Computed values

DFT (r2SCAN) predicts that W (Im-3m) (under uniaxial tension along [100], all other stress components relaxed) has a bond length d of the most stretched W–W pair at a tensile strain of 0% of 3.167 Å, a bond length d of the most stretched W–W pair at a tensile strain of 1% of 3.199 Å, a bond length d of the most stretched W–W pair at a tensile strain of 2.5% of 3.246 Å, a bond length d of the most stretched W–W pair at a tensile strain of 5% of 3.325 Å, a bond length d of the most stretched W–W pair at a tensile strain of 7.5% of 3.404 Å and a bond length d of the most stretched W–W pair at a tensile strain of 10% of 3.484 Å.